DFT results

When a pair made of an Al-for-Hf substitution and an Al-for-Hf substitution (Al_Hf–Al_Hf) in HfZrO4 (HZO) (No. 7) (polar orthorhombic phase, Hf and Zr in alternate (001) planes, charge -2, atom: Al with 6 O at 1.89 to 2.17 Å, part of the defect) is calculated with PBEsol ΔSCF on r2SCAN geometries (remark: such values missed their lab check, which had only other elements), the Al 2p XPS chemical shift vs. Al on the Hf site (q = -1) is -0.27 eV.

When an O atom (neighbours Ga at 1.81 Å (which has 3 O), Zn at 2.00 Å (4 O), Zn at 2.01 Å (4 O), Zn at 2.16 Å (4 O); 2.85 Å from the defect) at an O vacancy (charge +1; the missing O was bonded to 2 Ga and 1 Zn; nearest metals Ga at 1.6 Å, Zn at 1.8 Å, Ga at 2.1 Å, Zn at 3.4 Å and Zn at 3.4 Å) in amorphous GaZnO_x (Ga/Zn = 1/5) is calculated with HSE06 on r2SCAN geometries (remark: not checked against measurements; a learned potential made the glass; this form is never the stable one in HSE06), the ¹⁷O isotropic hyperfine coupling constant is -24.8 MHz, the smallest-magnitude ¹⁷O A-tensor principal component is -12.1 MHz, the principal ¹⁷O hyperfine coupling constant of intermediate magnitude is -12.2 MHz and the oxygen-17 principal hyperfine parameter A of largest magnitude is -50.1 MHz.

When Cu3Ti-type SnCu3 (orientation average, monocrystalline, completely diffuse surface scattering, lattice constant a < b) is calculated with PBEsol + a Boltzmann size-effect model (remark: not checked against measurements; its bulk resistivity comes from a calculation that missed its lab check), the square-wire resistivity at 295 K and 5 nm linewidth is 24.8 μΩ-cm, the square-wire resistivity at 295 K and 10 nm linewidth is 15.3 μΩ-cm, the square-wire resistivity at 295 K and 20 nm linewidth is 10.5 μΩ-cm and the square-wire resistivity at 295 K and 50 nm linewidth is 7.63 μΩ-cm.

When an O atom (bonded to 2 In and 2 Zn; 3.42 Å from the defect) at interstitial H (charge -1; as a hydroxyl; nearest metals Ga at 2.3 Å, Ga at 2.4 Å, Zn at 2.4 Å, In at 2.6 Å and Zn at 2.7 Å) in amorphous-phase InGaZnO4 is calculated with r2SCAN (remark: not checked against measurements; a learned potential made the glass; it may ionize in a larger cell; metals trap two of the electrons, and in HSE06 such forms are almost never as stable as charge +1; includes a lasting rearrangement of the glass; without the cell's charged background, about 0.2 eV higher per unit of positive charge; with the core hole its sign may differ), the initial-state O 1s core-level shift (CLS) from the mean O binding energy in the defect-free film is -0.20 eV and the defect-induced initial-state shift in the O 1s binding energy of the same atom is 0.10 eV.

When the gas-phase dissociative electron attachment e⁻ + Zr(NMe2)2(OH)2 → Zr(NMe2)2(OH) + OH⁻ is calculated with PBE0-D3(BJ)//ωB97X-D3(BJ) (remark: not checked against measurements), the thermochemical threshold at 0 K is 3.66 eV.

When the bimolecular surface reaction of RuCl4 and SiH3 adsorbates to RuCl3 and SiH3Cl adsorbates on the (0001) face of ruthenium is calculated with rev-vdW-DF2 (remark: this method missed its lab check; only an estimate, as no saddle converged; a reactant or product has no intact minimum; further bonds break past the saddle), the activation energy relative to the separately adsorbed reactants is 1.39 eV.

We ran LAK on r2SCAN geometries on a Zn atom (bonded to 4 O; 3.83 Å from the defect) at an O vacancy holding one H (charge +1; as H on metal; the missing O was bonded to 4 Zn; nearest metals Zn at 1.8 Å, Zn at 2.0 Å, Zn at 2.5 Å, Zn at 3.0 Å and Ga at 3.0 Å) in amorphous GaZnO_x (Ga/Zn = 1/2) (remark: such values missed their lab check; a learned potential made the glass) and found that its ⁶⁷Zn C_Q is -6.1 MHz.

We ran r2SCAN+rVV10 on intralayer interstitial W in free-standing monolayer WSe2 (2H phase) (remark: such values missed their lab check) and found that its E(+2/+1) - E_VBM is -0.42 eV, its E_CBM - E(+2/+1) is 2.12 eV and its vacuum-aligned ε(+2/+1) is -5.76 eV.

We ran LAK + Boltzmann transport with a constant mean free path on potarite (HgPd) (r2SCAN-relaxed structure) (remark: not checked against measurements) and found that its transverse orbital magnetoresistance Δρ/ρ at Bλ = 100 T nm (averaged over three axes) is 0.54 %, its transverse orbital magnetoresistance Δρ/ρ at Bλ = 1000 T nm (averaged over three axes) is 20 %, its orbital contribution to the longitudinal magnetoresistance at Bλ = 100 T nm, averaged over x, y and z is 0.12 % and its orbital contribution to the longitudinal magnetoresistance at Bλ = 1000 T nm, averaged over x, y and z is 2.7 %.

When a shorted capacitor of wurtzite Al0.75Y0.25N (0001) between Cu(111) electrodes (8 cation planes thick, ordered alloy with zigzag chains of the rarer cation, fcc Cu strained to fit the film, abrupt single-domain model) is calculated with r2SCAN+rVV10 (remark: this method missed its lab check; includes any change in the interface's bonding), the switching-induced shift of the electron injection barrier (P away from minus toward the electrode) is -0.11 eV, the switching-induced shift of the electron injection barrier, extrapolated to a thick film (P away from minus toward the electrode) is -0.11 eV and the effective charge-screening length l_eff is -0.004 angstrom.

When the reaction CCO* → C2* + O* on Rh(211) is calculated with r2SCAN+rVV10//rev-vdW-DF2 (remark: the same calculation in rev-vdW-DF2 missed its lab check; the slab's lower magnetic state isn't used), the intrinsic activation energy of the surface step, from the adsorbed reactant is 1.85 eV.

We ran RPBE ΔSCF on r2SCAN+rVV10 geometries on a surface W atom (bonded to 10 W, and to N and F of the adsorbate; 0.1 Å above the adsorbate-free surface's top heavy atom; one of 2 alike) beside reacted NF3 (split into N (on W) and 3 × F (on W)) on clean W(110) (coverage = 0.88/nm2) (remark: its lab check passed, but had no case like this; other products may be lower) and found that its tungsten 4f7/2 electron binding energy below the Fermi level after calibration against a single experimental peak is 31.49 eV and its XPS chemical shift of W 4f7/2 from the substrate component is 0.10 eV.

When N on O's site next to a vacancy of O in rutile GeO2 (P42/mnm) (charge +2, spin 1/2, about C2v symmetry, nucleus: O with 3 Ge at 1.76 to 1.90 Å, 2.99 Å from the atom with the most spin, mean of 2 alike) is calculated with HSE06, the ¹⁷O hyperfine coupling (Axx + Ayy + Azz)/3 is 0.96 MHz, the axial component of the ¹⁷O hyperfine tensor, (A∥ − A_iso)/2 is -0.14 MHz, the ¹⁷O quadrupolar coupling constant CQ is 7.77 MHz, the electric field gradient asymmetry parameter is 0.09, the integrated spin magnetization in the atom's Voronoi volume is -0.002 electrons and the p-orbital spin population in the atom's PAW sphere is -0.002 electrons.

When wurtzite Al0.75Sc0.25N with B on 8.33% of the cation sites ((0001) film at -1% biaxial strain, one quasi-random Al32Sc12B4N48 cell) is calculated with r2SCAN+rVV10 (remark: this method missed its lab check), the high-frequency dielectric constant perpendicular to the c axis is 4.89 and the ε∞,∥ is 5.08.

We ran B2GP-PLYP-D3(BJ)//ωB97X-D3(BJ) on the gas-phase ion-pair formation e⁻ + MoCp(CO) → Mo(CO)⁺ + Cp⁻ + e⁻ (remark: not checked against measurements; a ground state's spin is unsure; spin-contaminated) and found that its thermochemical threshold at 0 K is 8.95 eV.

When F occupying the oxygen site in amorphous 5:1:6 In-Ga-Zn oxide (O site with d(O–Ga) = 1.84 Å and d(O–In) = 2.06, 2.16 Å in the defect-free cell, εF at CBM, μ = ½E(F2) and ½E(O2)) is calculated with DD-PBE0 (remark: a learned potential made the glass; not checked against measurements; one site in one model; includes a lasting rearrangement of the glass), the formation energy in charge state +1 is -0.59 eV and the formation energy in charge state -1 is 0.43 eV.

We ran ωB97X-V on the activated complex in the gas-phase reaction between MoOF4 and cyclic OSiH2OSiH2OSiH2 yielding MoO(OSiH2OSiH2OSiH2F)F3 (singlet path; second reactant: a molecular model of a siloxane ring of three Si; surface modeled: silica) and found that its imaginary-mode wavenumber (magnitude) is 188 cm^-1 and its Hirshfeld group charge Q of the atoms originating from the first reactant is 0.01 e.

We ran r2SCAN on a Ga atom (bonded to 4 O at 1.84 to 1.93 Å) in amorphous InGaO_x (In/Ga = 3/1) (quenched structure 3, no defects) (remark: such values missed their lab check; a learned potential made the glass) and found that its ⁷¹Ga quadrupolar coupling constant C_Q is -21.2 MHz and its quadrupolar asymmetry parameter ηQ is 0.29.

When the reaction O-MoCl4* + H2O → O-MoCl3(OH)* + HCl (co-reactant's ligand exchange; following O-H* + MoCl5 → O-MoCl4* + HCl; the grafted Mo is bonded to one O of the surface) on hydroxylated α-cristobalite SiO2(101) with 4.9 single silanols per nm² (1.63 nm² supercell) is calculated with transition-state theory on HSE06-D3(BJ)//r2SCAN+rVV10 with a ωB97M-V cluster correction (remark: r2SCAN+rVV10 missed its lab check on barriers; a lower path may exist; the products lie above the transition state), the lg(k/s⁻¹), adsorbed state → TS, at 400 °C is 5.4.

We ran scalar-relativistic LDA on an isolated pair of neutral Fe and Ta atoms (lowest electronic state found, relative to the separate atoms) (remark: not checked against measurements) and found that its interaction energy at a separation of 0.7 Å is 667.1 eV, its interaction energy at a separation of 0.8 Å is 365.2 eV and its interaction energy at a separation of 0.9 Å is 204.5 eV.

When Ni(111) with adsorbed CH2C(CH2)OH is calculated with rev-vdW-DF2, the nearest surface Ni distance from adsorbate C is 1.98 angstrom, the max. C-H bond length (adsorbate) is 1.13 angstrom, the longest C-C bond length in the adsorbate is 1.46 angstrom, the carbon–oxygen bond length in the adsorbate is 1.36 angstrom and the oxygen–hydrogen bond length in the adsorbate is 0.98 angstrom.

We ran ωB97M-V without VV10//ωB97X-D3(BJ) on gaseous Hf(NMe2)3(OMe) (name: tris(dimethylamido)(methoxo)hafnium) (remark: not checked against measurements) and found that its α_iso (static, electronic) is 24.7 Å3.

When Al at the fcc Ir Σ5 (310)[001] symmetric tilt GB (Γ = 1/0.94 atoms/nm²) is calculated with PBEsol (remark: only its sign in r2SCAN was checked against measurements), the Δ(2γ_int) per solute atom in the Rice-Wang model, solute in the as-cleaved position (negative = embrittling) is 0.09 eV.

When the decomposition of surface-bound SiCl2OH to surface-bound SiCl2 and OH on silicon-terminated tetragonal MoSi2(112) is calculated with harmonic transition-state theory on rev-vdW-DF2 (remark: this method missed its lab check on barriers), the log₁₀ of the forward rate constant kf (s⁻¹) at 200 °C is 12.2, the log₁₀ of the forward rate constant kf (s⁻¹) at 300 °C is 12.3, the log₁₀ of the forward rate constant kf (s⁻¹) at 400 °C is 12.4 and the log10 of the backward rate constant in site⁻¹ s⁻¹ at 300 °C and unit coverages is 10.6.

We ran transition-state theory with Eckart tunneling on PW6B95-D3(BJ)//ωB97X-D3(BJ) on the gas-phase reaction C6H5NH2 + Si(NH2)4 → NH3 + Si(NH2)3(NHC6H5) (second reactant: a molecular model of an amino group; surface modeled: silicon nitride) (remark: not checked against measurements) and found that its log₁₀[k∞(100 °C)/(cm³ molec⁻¹ s⁻¹)] is -31.0, its log₁₀[k∞(200 °C)/(cm³ molec⁻¹ s⁻¹)] is -27.8, its log₁₀[k∞(300 °C)/(cm³ molec⁻¹ s⁻¹)] is -25.6 and its log₁₀[k∞(400 °C)/(cm³ molec⁻¹ s⁻¹)] is -24.1.

We ran PBEsol on r2SCAN+rVV10 geometries on a free-standing (101) film of 6 cation layers cut from tetragonal (P42/nmc) HfO2 (indexed on a 3.6 × 3.6 × 5.2 Å cell, bare, doped with 1 Y for Hf and 1 interstitial H per 45 Å² cell, dopants in the second cation layer) (remark: not checked against measurements; the doped film is only metastable) and found that its solution energy (taking up bixbyite Y2O3 and H2O and giving off monoclinic HfO2) is -0.318 eV per Y and its change in vacuum-level discontinuity on dopant incorporation (surface near the dopants minus remote surface) is 0.47 eV.

We ran rev-vdW-DF2 on the elementary step HCOOH* → COOH* + H* on F-covered Mo(110) with 10.7 preadsorbed F atoms per nm² (supercell area of 1.12 nm²) (remark: this method missed its lab check on clean surfaces' barriers; the layer has a lower arrangement that the search missed; the barrier may be too high, as the path starts above the reactants' lowest state; the layer rearranges into a higher form than its reference, and a lower one may exist; any barrier to entering the layer is left out) and found that its apparent activation energy relative to the gas-phase reactant is -0.95 eV.

We ran r2SCAN-D4//ωB97X-D3(BJ) on the gas-phase dissociative ionization e⁻ + nBuNH2 → NH2CH2CH2 + C2H5⁺ + 2 e⁻ (parent molecule: butylamine) and found that its thermochemical threshold at 0 K is 11.61 eV.

When a substitutional Ta dopant (Ta_Si) in diamond cubic silicon (No. 227) (charge state +1, off-center Ta, free-carrier scattering neglected, defect concentration 1×10²⁰ cm⁻³) is calculated with HSE06 (partly with r2SCAN force constants) + T-matrix and Boltzmann transport (remark: the same calculation in r2SCAN missed its lab check on dopants that give free carriers; from a small supercell, whose images affect the defect strongly), the ⟨τph-def⁻¹⟩ at 1 THz (mass difference only) is 1.0 ns⁻¹, the ⟨τph-def⁻¹⟩ at 1.5 THz (mass difference only) is 8.8 ns⁻¹, the ⟨τph-def⁻¹⟩ at 2 THz (mass difference only) is 86 ns⁻¹, the ⟨τph-def⁻¹⟩ at 3 THz (mass difference only) is 180 ns⁻¹, the ⟨τph-def⁻¹⟩ at 4 THz (mass difference only) is 78 ns⁻¹ and the ⟨τph-def⁻¹⟩ at 6 THz (mass difference only) is 72 ns⁻¹.

When the initial uptake of BCl3 with no inhibitor on bare Si(100), with buckled dimers (p(2×2)) versus methylated amorphous SiO2 (a model of SiOCH), with 2.8 Si-CH3 and 1.4 OH per nm² (under 10 Pa of precursor) is calculated with transition-state theory on r2SCAN+rVV10 (no better than guessing on published processes) (remark: this method missed its lab check on sticking probabilities; first steps on ideal surfaces, not a film's selectivity; one patch of a glass that a learned potential made; the slab may have a lower form; this approach missed its lab check on selectivity; uptake on bare Si may be too high), the log10 R_uptake(bare Si) − log10 R_uptake(SiOCH) at 400 °C is 4.8.

When gaseous SnCl2(NHMe2) (name: dichloro(dimethylamine)tin) is calculated with ωB97M-V//ωB97X-D3(BJ), the contribution of chlorine 3p atomic orbitals to the molecular orbital that loses an electron on vertical ionization is 36 %, the contribution of tin 5s atomic orbitals to the molecular orbital that loses an electron on vertical ionization is 31 %, the contribution of tin 5p atomic orbitals to the molecular orbital that loses an electron on vertical ionization is 23 %, the contribution of nitrogen 2p atomic orbitals to the molecular orbital that loses an electron on vertical ionization is 6 % and the RMS radius of the vertically ionized orbital is 2.1 angstrom.

When electron-attachment-induced CO loss from gas-phase Cr(CO)3 giving Cr(CO)2⁻ is calculated with r2SCAN-D4//ωB97X-D3(BJ) (remark: not checked against measurements; a ground state's spin is unsure), the thermochemical threshold at 0 K is 0.65 eV.